Simulation summary

When europium on the lanthanum site in LaNaS2O8 in No. 2 (1/4 substitution) is calculated with HISS (remark: doubtful), the computed widest DOS gap near the Fermi level EF is 3.920 eV.
We ran HSE12s on a (10-11) film of Mg8Ag6Sn (about 13 Å thick (on the ordered crystal's own axes), with Li for the outermost Ag) and found that its work function Φ is 3.54 eV.
When the (10-10) surface plane of MoFe2 in No. 194 (4.0 Å thin film) is calculated with DFT-r2SCAN (remark: doubtful), the work function Φ is 4.15 eV.
We ran DFT-r2SCAN on neutral antisite platinum on the zinc sublattice (8-fold site) in Zn4PtMg5 in No. 123 (40-atom simulation cell) and found that its near-Fermi-level density of states (DOS, window half-width ≈ 0.4 eV) is 0.287 states/eV per atom.
We ran DFT (LDA) on lead on the molybdenum site in molybdenum phosphide in No. 156 (1/18 substitution) and found that its near-Fermi-level density of states (DOS, window half-width ≈ 0.4 eV) is 0.449 states/eV per atom.
We ran DFT-r2SCAN on the (11-20) surface plane of SnTi2N in No. 160 (7.7 Å thin film) and found that its average nearest-neighbor distance is 2.220 Å, its slab thickness d between the centres of the outermost atoms is 6.675 Å and its shortest nearest-neighbor distance is 1.935 Å.
When InCaCsBr6 in No. 149 is calculated with DFT-PBEsol, the arithmetic mean of the Voigt and Reuss shear moduli is 4.13 GPa, the VRH Young's modulus is 11.12 GPa, the c11 is 21.64 GPa, the c12 is 12.27 GPa and the c13 is 8.83 GPa.
When BiInS2 in No. 11 is calculated with PET-OMAD-S (machine-learned potential), the V/N is 26.2 Å³ per atom.
When Nb3Ti3C2 in No. 25 is calculated with DFT-r2SCAN, the ρ is 6.259 g cm⁻³, the average nearest-neighbor distance is 2.137 Å, the length of lattice vector a is 4.487 Å, the b-axis lattice constant is 8.702 Å, the unit-cell edge length c is 3.032 Å and the mean nearest-neighbour (NN) distance of niobium for a coordination number of 2 is 2.162 Å.
When the (11-20) surface plane of In3Ti2Hf3 in No. 193 (8.2 Å thin film) is calculated with HSE12s, the computed band gap Eg is 0.00 eV.
We ran DFT-PBEsol on V4MoAl in P4/mmm (remark: doubtful: the average over energy may be far from the value at the Fermi level itself, and can even change the other way) and found that its near-Fermi-level density of states (DOS, window half-width ≈ 0.4 eV) is 0.974 states/eV per atom.
When the (11-20) surface plane of VTaHfC2 in No. 160 (6.2 Å thin film) is calculated with DFT-HSE06 (remark: doubtful: it includes the strain energy of another functional's geometry), the specific surface energy is 3.25 J/m².
When the (1 0 1) surface plane of Al5Sc4Mg in No. 123 (12.5 Å thin film) is calculated with DFT-r2SCAN, the specific surface energy is 1.45 J/m².
When CoCrLiIO6 in No. 146 is calculated with DFT-HSE06, the maximum atom-resolved spin moment is 2.817 μB.
We ran TPSS on a neutral ytterbium vacancy in Bi2YbO4Cl in No. 123 (32-atom supercell, elemental reference states) (remark: doubtful: it includes the strain energy of another functional's geometry) and found that its energy of formation is 11.63 eV.
When Al2Ni5Mn in No. 139 is calculated with DFT (LDA), the magnetization M is 0.50 μ_B/atom.